| crystal | space group | system | functional | remark | result |
|---|---|---|---|---|---|
| HCl on the hydroxylated (111) surface of cubic bixbyite In₂O₃, 3.4 bridging OH nm⁻² | - | coverage 0.56 × 10¹⁴ cm⁻², molecular state | r2SCAN+rVV10 | at best metastable, as a reacted form is lower in r2SCAN+rVV10 | E_def(surface) 0.01 eV; E_def(adsorbate) 0.00 eV; interaction energy of the deformed adsorbate and surface -0.27 eV; non-local dispersion part of the adsorption energy -0.11 eV; ΔE_ZPE on adsorption 0.04 eV; ω_max of the adsorbate (harmonic) 2908 cm-1 |
| alpha-quartz SiO2 | P3221 | Al on Si's site next to interstitial F, charge -1, spin 1/2, about C1 symmetry, nucleus: Al with 4 O at 1.70 to 1.83 Å, part of the defect, 1.83 Å from the atom with the most spin | r2SCAN on HSE06 geometries | - | ²⁷Al quadrupolar coupling constant 11.1 MHz; net spin within the atom's Voronoi cell -0.002 electrons |
| an isolated pair of neutral Zr and Ba atoms | - | lowest electronic state found, the interaction energy over the bare nuclei's repulsion | scalar-relativistic r2SCAN | not checked against measurements | screening function φ(0.8 Å) 0.0158; screening function φ(0.9 Å) 0.0114; screening function φ(1 Å) 0.00847 |
| amorphous InGaZnO_x (In/Ga/Zn molar ratio 2/1/1) | - | O atom (neighbours Zn at 1.92 Å (which has 4 O), Zn at 1.95 Å (4 O), In at 2.20 Å (5 O), In at 2.28 Å (5 O); 2.63 Å from the defect) at an O vacancy holding two H (charge +1; as two H on metals; the missing O was bonded to 1 In, 1 Ga and 2 Zn; nearest metals In at 1.8 Å, Zn at 2.2 Å, Zn at 2.2 Å, Ga at 2.3 Å and Zn at 3.5 Å) | r2SCAN | a learned potential made the glass; the structure isn't a minimum in HSE06; this form is never the stable one in HSE06 | A_iso(¹⁷O) -16.1 MHz; principal ¹⁷O hyperfine coupling constant of smallest magnitude -3.1 MHz; principal ¹⁷O HFCC (middle in magnitude) -3.3 MHz; principal ¹⁷O hyperfine coupling constant of largest magnitude -41.9 MHz |
| added copper atom in amorphous SiOₓ at x = 1.5 | - | charge state -1, E_F at midgap, averaged over the lowest-energy site of each cell | PBEsol on r2SCAN geometries | not checked against measurements; the glass is a bond-switching model; the glass settled further in some cells | insertion energy relative to bulk Cu 2.69 eV; solution energy referenced to the isolated Cu atom -1.38 eV |
| the gas-phase dissociative electron attachment e⁻ + HfF2(OH)2 → HfF(OH)2 + F⁻ | - | - | B2GP-PLYP-D3(BJ)//ωB97X-D3(BJ) | not checked against measurements | reaction threshold energy from thermochemistry at 0 K 3.57 eV |
| the reaction Al(Me-amd)Cl2* → AlCl2* + Me-amd* on Al/Sc-terminated Al3Sc(111) | - | Me-amd: N,N'-dimethylacetamidinate | RPBE//rev-vdW-DF2 | a pose with a barely broken bond is lower | activation energy from the adsorbed reactant 0.46 eV |
| monoclinic HfO2 | P21/c | interstitial N, charge 0, spin 1/2, about C1 symmetry, nucleus: Hf with 7 O at 2.09 to 2.29 Å and 1 N at 2.19 Å, 2.19 Å from the atom with the most spin | HSE06 | - | net spin within the atom's Voronoi cell -0.003 electrons; atomic d spin population ρ_d (PAW sphere) -0.005 electrons |
| InGaZnO₄ (amorphous) | - | In atom (with a share of the trapped electrons; neighbours O at 2.12, 2.16, 2.29 and 2.34 Å; nearest metal In at 2.75 Å; 3.36 Å from the defect) at interstitial H (charge -1; as a hydroxyl; nearest metals Zn at 2.4 Å, Ga at 2.4 Å, Zn at 2.5 Å, In at 2.7 Å and In at 2.8 Å) | HSE06 ΔSCF on r2SCAN geometries | not checked against measurements; a learned potential made the glass; metals trap two of the electrons, and in HSE06 such forms are almost never as stable as charge +1; without the cell's charged background, about 0.2 eV higher per unit of positive charge | In 3d binding energy relative to the average for indium in the defect-free film -0.47 eV |
| amorphous Si₂N₂O surface terminated with 1.7 NH₂, 3.4 OH and 3.4 NH groups per nm² | - | reaction O-H* + MoOCl4 → O-MoCl4(OH)*, in-plane cell area 1.18 nm², pressure of the gas 10 Pa | transition-state theory on optB88-vdW//r2SCAN+rVV10 | r2SCAN+rVV10 missed its lab check on sticking probabilities; a higher saddle may lie on the way; its edge-sharing tetrahedra may be unusually reactive; one patch of a glass that a learned potential made; the slab has a lower form; with estimated vibrations | log10[k(250 °C)/s⁻¹] for the adsorbed precursor state reacting 5.7 |
| model of the native oxide film on cobalt, wurtzite CoO(0001) with bridging OH at a surface density of 5.7 nm⁻² | - | reaction MoF6 → MoF5* + F*, surface cell area 1.40 nm² | rev-vdW-DF2//r2SCAN+rVV10 | not checked against measurements; a structure isn't fully relaxed; other bonds change too; this method nearly closes the oxide's gap | reaction energy before product desorption, relative to the separated reactants, with the surface annealed -2.57 eV |
| (0001) surface of ruthenium carrying 6.0 Cl per nm² on the terrace | - | etch step *RuO + *Cl → RuOCl(g) (the Ru is an adatom, and takes Cl from the terrace), 1.01 nm² supercell | r2SCAN+rVV10 | other bonds change too | Ru-Cl separation at the saddle point (bond formed in the reaction) 2.71 Å; Ru–Cl separation at the saddle point (shortest of 3 bonds broken in the reaction) 2.45 Å; length of the longest of 3 scissile Ru-Cl bonds in the transition-state geometry 2.90 Å; lower bound on the imaginary frequency of the transition state 17 cm-1 |
| SiH₂Cl on Mo(111) | - | - | rev-vdW-DF2 | - | d(Si_ads–Mo_surf), shortest 2.46 Å; d(H_ads–Mo_surf), shortest 1.95 Å; d(Cl_ads–Mo_surf), shortest 2.49 Å; Si–H bond length in the adsorbate 1.63 Å; Si–Cl bond length in the adsorbate 2.41 Å |
| Cl on O's site in amorphous Ga-Zn oxide (Ga:Zn = 5:1) | - | at an O site originally bonded to Ga at 1.83 Å, Ga at 1.84 Å, Ga at 1.92 Å | HISS | a learned potential made the glass; not checked against measurements; one site in one model | energy change on filling the oxygen vacancy from ½Cl₂ (charge 0 before and +1 after, Fermi level at the conduction band edge, negative if favourable) 0.71 eV; energy change on filling the oxygen vacancy from ½Cl₂ (charge +2 before and +1 after, Fermi level at the conduction band edge, negative if favourable) -2.77 eV |
| gas-phase ligand exchange Cu(Me-amd) + Si2H6 → CuH + CH3NC(CH3)N(CH3)SiH2SiH3 | - | Me-amd: N,N'-dimethylacetamidinate | r2SCAN-D4//ωB97X-D3(BJ) | not checked against measurements; the saddle lies below the separated products | enthalpy barrier at 298 K with respect to the free reactants on the singlet potential energy surface -104.8 kJ mol⁻¹ |
| the gas-phase reaction SnH2Et2 → SnH2Et + Et | - | - | PBE0-D3(BJ) | - | d_reactant(Sn-C), leaving ligand 2.156 Å; summed Wiberg-Mayer bond order to the departing ligand 0.89; relaxed force constant of the bond that breaks 205 N/m; net charge on the dissociating ligand in the undissociated reactant from Bader analysis -0.36 e; ΔE_elec for dissociation into unrelaxed fragments 307 kJ mol⁻¹ |
| the aqueous cleavage of the Si-N bond of Si(OH)2-NH in the ring Si(OH)2NH(SiH2NH)3 (a cluster model of silicon nitride) by H3PO4 | - | 3 further explicit waters, etchant at 1 mol/L, associative path | ωB97M-V/SMD//B3LYP-D4 | this method missed its lab check; the change with temperature is unreliable; ωB97M-V's Si-N barriers are far below those from measured etch rates | effective activation Gibbs energy at 80 °C (maximum rise above the lowest preceding minimum, reactants included) 50.5 kJ mol⁻¹; log10 of the Eyring rate constant per bond (s⁻¹) at 80 °C and 1 M etchant 5.4; effective activation Gibbs energy at 160 °C (maximum rise above the lowest preceding minimum, reactants included) 68.2 kJ mol⁻¹; log10 of the Eyring rate constant per bond (s⁻¹) at 160 °C and 1 M etchant 4.7 |
| the reaction TaI2* + H* → TaI* + HI* on Al-terminated Al3Ta(110) | - | - | rev-vdW-DF2 | this method missed its lab check; no saddle, and the path may rise further | E_a along the proposed path (from separately adsorbed reactants) 1.98 eV |
| AlN(0001), with NH2 on three in four of the top Al atoms and NH3 on the rest | - | reaction N-H* + Hf(NO3)4 → N-Hf(NO3)3* + HNO3, 1.00 nm² cell | r2SCAN+rVV10 | the polar slab has an unscreened field | Bader partial charge on the reacting Hf atom in the transition-state structure 2.64 e |
| SiH4 adsorbed on Si(100)-(2×1), with one OH and one H on each dimer, and every OH on the same side of the row | - | coverage 0.85 per nm², intact | RPA+rSE@PBEsol//r2SCAN+rVV10 | not checked against measurements | adsorption energy (negative if bound) -0.28 eV |
| hexagonal WC | P-6m2 | cobalt incorporated on the carbon sublattice (Co_C), rich limits from the elemental reference phases or the onset of spontaneous vacancy formation, neglecting secondary compound phases | PBEsol on r2SCAN geometries | not checked against measurements | defect formation energy of dissolved Co, W-rich chemical potentials, bulk Co reference 5.22 eV; defect formation energy of dissolved Co, C-rich chemical potentials, bulk Co reference 5.71 eV |
| CoSi₂(111) without adsorbates, its outer trilayer consisting of one Co plane between two Si planes | - | O atom (in C2CoNO3; bonded to N) of reacted Co(CO)3(NO) (split into C2CoNO3 (on Co and Si) and CO (on Co)), at a coverage of 0.91/nm² | RPBE ΔSCF on r2SCAN+rVV10 geometries | not checked against measurements; other products may be lower | O 1s binding energy plus the adsorbate-free surface's work function minus the 1s binding energy of O bonded to N in gaseous Co(CO)₃(NO) -2.38 eV |
| substitutional nitrogen impurity (N_O) in an amorphous oxide of In and Zn in the atomic ratio 1:1 | - | E_F = E_C, relative to ½N₂ and ½O₂, O site bonded in the pristine host to Zn at 1.97, 1.98 and 2.02 Å and In at 2.21 Å | r2SCAN | a learned potential made the glass; not checked against measurements, and a related check on crystals missed; one site in one model | E^f (q = +1) 5.17 eV; E^f (q = -1) 4.30 eV |
| the gas-phase dissociative ionization e⁻ + GaH2(NH3) → GaH(NH3)⁺ + H + 2 e⁻ | - | - | PBE0-D3(BJ)//ωB97X-D3(BJ) | not checked against measurements | reaction threshold energy from thermochemistry at 0 K 8.87 eV |